Calculated properties

| Compound | System | Theory | Remark | Result |
|---|---|---|---|---|
| β-Si3N4(0001) with 6.0 NH2 and 6.0 NH per nm² | reaction N-Zr(NH2)(NMe2)2* + NH3 → N-Zr(NH2)2(NMe2)* + HNMe2 (co-reactant's ligand exchange; following N-H* + Zr(NMe2)4 → N-Zr(NMe2)3* + HNMe2 and then N-Zr(NMe2)3* + NH3 → N-Zr(NH2)(NMe2)2* + HNMe2; the grafted Zr is bonded to one NH and one NH2 of the surface), 1.50 nm² cell | transition-state theory on rev-vdW-DF2//r2SCAN+rVV10 | r2SCAN+rVV10 missed its lab check on barriers; the products lie above the transition state | log10 of the rate of crossing the barrier in s⁻¹ (from the gas at 1 Torr, per free site, 100 °C) -0.8; log10 of the rate of crossing the barrier in s⁻¹ (from the gas at 1 Torr, per free site, 200 °C) -0.1; log10 of the rate of crossing the barrier in s⁻¹ (from the gas at 1 Torr, per free site, 300 °C) 0.3; log10 of the rate of crossing the barrier in s⁻¹ (from the gas at 1 Torr, per free site, 400 °C) 0.7; log10 of the rate constant of crossing the barrier in s⁻¹ (from the adsorbed state, 100 °C) 4.0; log10 of the rate constant of crossing the barrier in s⁻¹ (from the adsorbed state, 200 °C) 6.0 |
| otherwise clean GaN(10-10) | reaction GeH4(g) + NH2* → NH(GeH3)* + H2(g) (exchange with a surface group; the two bonds swap partners) at a surface Ga atom, a neighbouring N bears H, 1.32 nm² cell | transition-state theory on ωB97M-V//r2SCAN+rVV10 | not checked against measurements | log10 of the rate of crossing the barrier in s⁻¹ (from the gas at 1 Torr, per free site, 700 °C) 1.5; log10 of the rate of crossing the barrier in s⁻¹ (from the gas at 1 Torr, per free site, 900 °C) 1.6; log10 of the rate of crossing the barrier in s⁻¹ (from the gas at 1 Torr, per free site, 1100 °C) 1.8; log10 of the rate constant of crossing the barrier in s⁻¹ (from an intermediate, 700 °C) 7.5; log10 of the rate constant of crossing the barrier in s⁻¹ (from an intermediate, 900 °C) 8.4; log10 of the rate constant of crossing the barrier in s⁻¹ (from an intermediate, 1100 °C) 9.1 |
| α-cristobalite SiO2(101) with 4.9 single silanols per nm² | reaction O-ZrI3* + NH3 → O-ZrI2(NH2)* + HI (co-reactant's ligand exchange; following O-H* + ZrI4 → O-ZrI3* + HI; the grafted Zr is bonded to one O and one OH of the surface), 1.63 nm² cell | transition-state theory on rev-vdW-DF2//r2SCAN+rVV10 | r2SCAN+rVV10 missed its lab check on barriers; the products lie above the transition state | log10 of the rate of crossing the barrier in s⁻¹ (from the gas at 1 Torr, per free site, 200 °C) -2.8; log10 of the rate of crossing the barrier in s⁻¹ (from the gas at 1 Torr, per free site, 300 °C) -2.0; log10 of the rate of crossing the barrier in s⁻¹ (from the gas at 1 Torr, per free site, 400 °C) -1.4; log10 of the rate constant of crossing the barrier in s⁻¹ (from the adsorbed state, 100 °C) -6.7; log10 of the rate constant of crossing the barrier in s⁻¹ (from the adsorbed state, 200 °C) -2.6; log10 of the rate constant of crossing the barrier in s⁻¹ (from the adsorbed state, 300 °C) 0.0 |
| adsorbate-free Au(111) | reaction NH3 → NH2* + H* (dissociative adsorption), slab model with a 1.16 nm² lateral cell | transition-state theory on r2SCAN+rVV10 | this method missed its lab check on barriers | log10 of the rate of crossing the barrier in s⁻¹ (from the gas at 1 Torr, per free site, 100 °C) -15.6; log10 of the rate of crossing the barrier in s⁻¹ (from the gas at 1 Torr, per free site, 200 °C) -11.7; log10 of the rate of crossing the barrier in s⁻¹ (from the gas at 1 Torr, per free site, 300 °C) -9.2; log10 of the rate of crossing the barrier in s⁻¹ (from the gas at 1 Torr, per free site, 400 °C) -7.4; log10 of the rate constant of crossing the barrier in s⁻¹ (from the adsorbed state, 100 °C) -14.2; log10 of the rate constant of crossing the barrier in s⁻¹ (from the adsorbed state, 200 °C) -8.7 |
| Ge(100)(2×1) with two Br atoms per dimer (one on each Ge) | etch step (*Ge)2(*GeBr)GeBr + MeOH(g) → (*Ge)2(*GeBr)Ge(OCH3) + HBr(g) (MeOH replacing Br), simulation box with 1.28 nm² in-plane area | transition-state theory on r2SCAN+rVV10 | this method missed its lab check on barriers; the saddle may be that of another motion | log10 of the rate of crossing the barrier in s⁻¹ (from the gas at 1 Torr, per free site, 25 °C) -11.1; log10 of the rate of crossing the barrier in s⁻¹ (from the gas at 1 Torr, per free site, 250 °C) -6.0; log10 of the rate of crossing the barrier in s⁻¹ (from the gas at 1 Torr, per free site, 600 °C) -3.1; log10 of the rate constant of crossing the barrier in s⁻¹ (from the adsorbed state, 25 °C) -5.0; log10 of the rate constant of crossing the barrier in s⁻¹ (from the adsorbed state, 250 °C) 1.3 |
| hydrogen-terminated silicon (110) with one Si-H bond per top-layer atom | etch step (*Si)(*SiH)2Si(OCH3) + HCl(g) → (*Si)(*SiH)SiCl(OCH3) + *SiH2 (HCl breaking the Si-Si chain bond), simulation box with 1.25 nm² in-plane area | transition-state theory on HSE06-D3(BJ)//r2SCAN+rVV10 | r2SCAN+rVV10 missed its lab check on barriers | log10 of the rate of crossing the barrier in s⁻¹ (from the gas at 1 Torr, per free site, 25 °C) -21.5; log10 of the rate of crossing the barrier in s⁻¹ (from the gas at 1 Torr, per free site, 250 °C) -11.0; log10 of the rate of crossing the barrier in s⁻¹ (from the gas at 1 Torr, per free site, 600 °C) -5.3; log10 of the rate constant of crossing the barrier in s⁻¹ (from the adsorbed state, 25 °C) -15.4; log10 of the rate constant of crossing the barrier in s⁻¹ (from the adsorbed state, 250 °C) -3.4 |
| bare (110) face of InP | reaction NH3(g) → NH2* + H* (dissociative adsorption; NH2 goes to the In atom and H to the P atom) at two bonded surface atoms (bare In and bare P), simulation box cross-sectional area: 1.47 nm2 | transition-state theory on RPBE//r2SCAN+rVV10 | r2SCAN+rVV10 missed its lab check on barriers | log10 of the rate of crossing the barrier in s⁻¹ (from the gas at 1 Torr, per free site, 400 °C) -6.7; log10 of the rate of crossing the barrier in s⁻¹ (from the gas at 1 Torr, per free site, 550 °C) -5.0; log10 of the rate of crossing the barrier in s⁻¹ (from the gas at 1 Torr, per free site, 700 °C) -3.8; log10 of the rate constant of crossing the barrier in s⁻¹ (from the adsorbed state, 400 °C) -1.2; log10 of the rate constant of crossing the barrier in s⁻¹ (from the adsorbed state, 550 °C) 1.3; log10 of the rate constant of crossing the barrier in s⁻¹ (from the adsorbed state, 700 °C) 3.0 |
| 4H-SiC(0001) with bilayer-height steps and H termination away from the reaction site | reaction CH3Cl(g) → CH3* + Cl* (dissociative adsorption) at two neighbouring atoms of a step's edge (bare C and bare C), slab model with a 2.62 nm² lateral cell | transition-state theory on RPBE//r2SCAN+rVV10 | r2SCAN+rVV10 missed its lab check on barriers; a higher saddle may lie on the way; a spin crossing wasn't calculated | log10 of the rate of crossing the barrier in s⁻¹ (from the gas at 1 Torr, per free site, 1100 °C) -3.2; log10 of the rate of crossing the barrier in s⁻¹ (from the gas at 1 Torr, per free site, 1350 °C) -2.2; log10 of the rate of crossing the barrier in s⁻¹ (from the gas at 1 Torr, per free site, 1600 °C) -1.4 |
| hydroxylated wz-ZnO ((10$\bar{1}$0)) with surface densities of 3.0 terminal OH, 3.0 bridging OH and 3.0 H$_2$O per nm² | reaction O-H* + SiH2Cl2 → O-SiH2Cl* + HCl (first ligand exchange), slab model with a 1.34 nm² lateral cell | transition-state theory on r2SCAN+rVV10 | this method missed its lab check on barriers; a higher saddle may lie on the way | log10 of the rate of crossing the barrier in s⁻¹ (from the gas at 1 Torr, per free site, 200 °C) 2.8; log10 of the rate of crossing the barrier in s⁻¹ (from the gas at 1 Torr, per free site, 300 °C) 2.5; log10 of the rate of crossing the barrier in s⁻¹ (from the gas at 1 Torr, per free site, 400 °C) 2.4; log10 of the rate constant of crossing the barrier in s⁻¹ (from the adsorbed state, 100 °C) 1.6; log10 of the rate constant of crossing the barrier in s⁻¹ (from the adsorbed state, 200 °C) 4.0; log10 of the rate constant of crossing the barrier in s⁻¹ (from the adsorbed state, 300 °C) 5.6 |
| clean InN(000$\bar{1}$) with a 2×2 In-adatom reconstruction | reaction H2(g) → H* + H* (dissociative adsorption; H goes to the N rest atom and H to the In adatom) at an adatom and the nearest rest atom (bare In and bare N), slab model with a 1.30 nm² lateral cell | transition-state theory on RPBE//r2SCAN+rVV10 | r2SCAN+rVV10 missed its lab check on barriers | log10 of the rate of crossing the barrier in s⁻¹ (from the gas at 1 Torr, per free site, 400 °C) 0.8; log10 of the rate of crossing the barrier in s⁻¹ (from the gas at 1 Torr, per free site, 550 °C) 1.3; log10 of the rate of crossing the barrier in s⁻¹ (from the gas at 1 Torr, per free site, 700 °C) 1.7 |
| Ge(001)-(2×1)-Cl surface | reaction Si2H6(g) + Cl* → SiH3* + SiH3Cl(g) (exchange with a surface group; the two bonds swap partners) at a surface Sn atom next to Ge, slab model with a 2.56 nm² lateral cell | transition-state theory on ωB97M-V//r2SCAN+rVV10 | not checked against measurements | log10 of the rate of crossing the barrier in s⁻¹ (from the gas at 1 Torr, per free site, 300 °C) -14.5; log10 of the rate of crossing the barrier in s⁻¹ (from the gas at 1 Torr, per free site, 400 °C) -12.1; log10 of the rate of crossing the barrier in s⁻¹ (from the gas at 1 Torr, per free site, 500 °C) -10.3; log10 of the rate constant of crossing the barrier in s⁻¹ (from the adsorbed state, 300 °C) -6.6; log10 of the rate constant of crossing the barrier in s⁻¹ (from the adsorbed state, 400 °C) -3.8; log10 of the rate constant of crossing the barrier in s⁻¹ (from the adsorbed state, 500 °C) -1.7 |
| clean (111)A surface of GaAs with 2×2 reconstruction | reaction AsH3(g) → AsH2* + H* (dissociative adsorption; AsH2 goes to the Ga atom and H to the As atom) at two bonded surface atoms (bare Ga and bare As), slab model with a 1.66 nm² lateral cell | transition-state theory on r2SCAN+rVV10 | this method missed its lab check on barriers | log10 of the rate of crossing the barrier in s⁻¹ (from the gas at 1 Torr, per free site, 400 °C) -2.3; log10 of the rate of crossing the barrier in s⁻¹ (from the gas at 1 Torr, per free site, 550 °C) -1.4; log10 of the rate of crossing the barrier in s⁻¹ (from the gas at 1 Torr, per free site, 700 °C) -0.7; log10 of the rate constant of crossing the barrier in s⁻¹ (from the adsorbed state, 400 °C) 4.8; log10 of the rate constant of crossing the barrier in s⁻¹ (from the adsorbed state, 550 °C) 6.1; log10 of the rate constant of crossing the barrier in s⁻¹ (from the adsorbed state, 700 °C) 7.1 |